Calculated properties

Compound & Symmetry & Method & Net magnetic moment [μB per atom] \\
\hline
CrSe2 & Pnnm & r²SCAN & 0.68 \\